{"formula": "tetragonal BiOCl", "sg": "P4/nmm", "case": "neutral O vacancy, 24-atom cell, from the pure elements", "xc": "PBEsol+D3", "remark": "doubtful: it includes the strain energy of another functional's geometry", "defect formation energy [eV]": 3.93}
{"formula": "SnPt₃S₄Se₄", "sg": "Cm", "case": "neutral missing Pt atom (next to 3 S and 3 Se), vs. pure elements, 36 atoms/cell", "xc": "DFT-LDA", "remark": "doubtful: it includes the strain energy of another functional's geometry", "defect formation energy [eV]": 3.30}
{"formula": "MoNi₈", "sg": "I4/mmm", "case": "neutral H interstitial, Mo-rich environment, 27 atoms per supercell", "xc": "GAM", "remark": "doubtful: it includes the strain energy of another functional's geometry", "defect formation energy [eV]": 0.06}
{"formula": "Ti3AgCu4", "sg": "Pmm2", "case": "neutral Cu vacancy (next to 4 Ag, 6 Cu and 2 Ti), 32-atom cell, from the pure elements", "xc": "GGA-PBEsol", "defect formation energy [eV]": 1.08}
{"formula": "KTe₃O₆F", "sg": "R3̄", "case": "neutral missing K atom, vs. pure elements, 44 atoms/cell", "xc": "SevenNet-l3i5 (machine-learned potential)", "defect formation energy [eV]": 3.60}
{"formula": "Ca₇Sn₂GeN₂", "sg": "Cmmm", "case": "neutral missing Ca atom (site 3 of 4), vs. pure elements, 24 atoms/cell", "xc": "r²SCAN", "defect formation energy [eV]": 3.37}
{"formula": "La5Y3Sb8", "sg": "R-3m", "case": "neutral La vacancy (site 3 of 3), 32-atom cell, from the pure elements", "xc": "BLYP", "remark": "doubtful: it includes the strain energy of another functional's geometry", "defect formation energy [eV]": 4.79}
{"formula": "Sc2NiAg", "sg": "P4/mmm", "case": "neutral Ag-on-Sc antisite, 32-atom cell, from the pure elements", "xc": "GGA-PBEsol", "defect formation energy [eV]": 0.50}